First-principles data

## Ti₄GeSi in I422
HSE06 hybrid DFT results
remark: doubtful: it includes the strain energy of another functional's geometry
E_f: -0.7 eV atom⁻¹

## intermetallic CaCoSn in P4/nmm
DFT (PBEsol) results
E_f: -0.3 eV atom⁻¹

## intermetallic YPd in Cmcm, uniaxial strain ∥ [010]: +2.4%
OFR2 results
remark: doubtful
E_strained − E_unstrained: 3.333 meV/atom

## B19 WIr in Pmma, +1.5% biaxial strain in (100), no Poisson relaxation
HSE06 hybrid DFT results
remark: without LO-TO splitting
ω_max(Γ): 172 cm-1

## Y4PNS2 in P2/m
OFR2 results
E_f: -2.0 eV atom⁻¹

## magnesium cadmium sulfide MgCd₂S₃ in Immm, under +1.5% shear between [010] and [001]
DFT (PBEsol) results
remark: without LO-TO splitting
ω_max(Γ): 257 cm-1

## SrIrGe2 in R-3m, +1.5% biaxial strain in the (0001) plane
PET-OMAD-S (machine-learned potential) results
volume per atom: 21 Å³ per atom

## potassium thallium selenide KTlSe₃ in Cmc2₁
B1WC results
volume per atom: 29 Å³ per atom